DFT results

1. ordered In0.25Al0.75As0.25Sb0.75 in Amm2, #38, gallium incorporated on the aluminum sublattice (GaAl) (next to 1 As and 3 Sb), 1 in 12: r2SCAN+D3(BJ)-ATM+SOC (remark: doubtful: it includes the strain energy of another functional's geometry) substitution energy 0.15 eV
2. In3Al3P5Sb in Pm, #6, magnesium incorporated on the indium sublattice (MgIn) (next to 3 P and 1 Sb), 1 in 6: r2SCAN substitution energy -0.24 eV
3. ordered MoS0.5Se0.75Te0.75 in P1, #1, antimony incorporated on the tellurium sublattice (SbTe) (site 2 of 3), 1 in 6: r2SCAN+rVV10+SOC (remark: doubtful: it includes the strain energy of another functional's geometry) substitution energy 1.17 eV
4. Ba2CuO3 in Immm, #71, palladium incorporated on the copper sublattice (PdCu), 1 in 5: PBEsol substitution energy -0.22 eV
5. AcZnPO in P4/nmm, #129, sulfur incorporated on the phosphorus sublattice (SP), 1 in 8: optB88-vdW (remark: doubtful: it includes the strain energy of another functional's geometry) substitution energy -0.66 eV
6. ZrNbCN in P3m1, Pb substituting for Zr (site 3 of 3), 1 in 12: PBEsol substitution energy 6.72 eV
7. AgZnPS4 in I-4, Ge substituting for P, 1 in 5: mBEEF (remark: doubtful: it includes the strain energy of another functional's geometry) substitution energy 0.77 eV
8. RhTeBr, oxygen incorporated on the bromine sublattice (OBr) in a sheet, 1 in 12: r2SCAN+D3(BJ) substitution energy 1.19 eV
9. silver aluminium sulfide in P3m1, #156, antimony incorporated on the aluminum sublattice (SbAl), 1 in 9: r2SCAN+rVV10 substitution energy 3.09 eV
10. HfZr5N6 in P-6m2, #187, molybdenum incorporated on the zirconium sublattice (MoZr) (site 1 of 3), 1 in 20: HSE06 substitution energy 3.32 eV
11. Ti3Cu4Al in Pmm2, #25, germanium incorporated on the aluminum sublattice (GeAl), 1 in 4: optB88-vdW (remark: doubtful: it includes the strain energy of another functional's geometry) substitution energy 0.25 eV
12. WSeTe in Pmmn, #59, phosphorus incorporated on the selenium sublattice (PSe), 1 in 8: r2SCAN+rVV10 substitution energy 1.16 eV
13. ScZn2Ge in P4/mmm, #123, silicon incorporated on the germanium sublattice (SiGe), 1 in 8: MACE-MPA-0 (machine-learned potential) substitution energy 0.17 eV
14. Pd5Au2Ag in Pbam, #55, cadmium incorporated on the silver sublattice (CdAg), 1 in 4: PET-OMat-S (machine-learned potential) substitution energy -0.88 eV
15. B4PAs2Sb in R3m, #160, silicon incorporated on the boron sublattice (SiB) (next to 4 As), 1 in 16: MACE-MPA-0 (machine-learned potential) substitution energy 0.71 eV
16. Ta2Pd9Te in P4/mmm, #123, vanadium incorporated on the tantalum sublattice, 1 in 4: PBEsol substitution energy 0.79 eV
17. HMnOCl in Cmc21, Al substituting for Mn, 1 in 8: HSE06 substitution energy 1.12 eV
18. B1 titanium carbide, silver incorporated on the titanium sublattice (AgTi), 1 in 16: SevenNet-l3i5 (machine-learned potential) substitution energy 6.48 eV
19. Al7N4P3 in Cm, #8, selenium incorporated on the phosphorus sublattice (SeP) (site 3 of 3), 1 in 6: PBEsol substitution energy 0.32 eV
20. Ca2AgGa6Sn in C222, #21, titanium incorporated on the calcium sublattice (TiCa), 1 in 6: PET-OMat-S (machine-learned potential) substitution energy 2.50 eV
21. ZrNbSnS6 in P3m1, #156, arsenic incorporated on the sulfur sublattice (AsS) (site 5 of 6), 1 in 24: rev-vdW-DF2 substitution energy 1.89 eV
22. HfRuGe in Cc, #9, tin incorporated on the germanium sublattice (SnGe) (next to 3 Hf and 6 Ru), 1 in 12: HSE06 substitution energy 1.12 eV
23. ordered Cd0.625Zn0.375Se0.75Te0.25 in R3m, #160, magnesium incorporated on the zinc sublattice (MgZn) (site 1 of 3), 1 in 9: LDA (remark: doubtful: it includes the strain energy of another functional's geometry) substitution energy -1.52 eV
24. 4Ha-tantalum diselenide, germanium incorporated on the selenium sublattice (GeSe) (site 1 of 4), 1 in 24: r2SCAN+D3(BJ) substitution energy 2.87 eV
25. Zr6RhBi2 in P-62m, #189, germanium incorporated on the bismuth sublattice (GeBi), 1 in 6: HSE06 substitution energy -0.61 eV
26. Fr2LaAgBr6 in Fm-3m, S substituting for Br, 1 in 18: PBEsol (remark: doubtful: the cell isn't fully relaxed) substitution energy 2.38 eV
27. LaFeSn3 in I4mm, Ni substituting for Fe, 1 in 5: PET-OMat-S (machine-learned potential) substitution energy -0.74 eV
28. TaMoS3Se in Cm, F substituting for S (site 1 of 3), 1 in 18: HSE06+D3(BJ) (remark: doubtful: it includes the strain energy of another functional's geometry) substitution energy -1.55 eV
29. CaNi4O8 in R-3m, #166, gold incorporated on the nickel sublattice (AuNi) (site 1 of 2), 1 in 8: PBEsol substitution energy 3.75 eV
30. V3B2 in P4/mbm, #127, lithium incorporated on the vanadium sublattice (Li_V) (12-fold site), 1 in 18: r2SCAN substitution energy 2.21 eV
31. Hf5In in P-62m, #189, titanium incorporated on the hafnium sublattice (TiHf) (next to 10 Hf and 2 In), 1 in 30: PET-MAD-S 1.6 (machine-learned potential) substitution energy 0.13 eV
32. CuBSSe in I212121, Al substituting for B, 1 in 10: LDA (remark: doubtful: it includes the strain energy of another functional's geometry) substitution energy -1.40 eV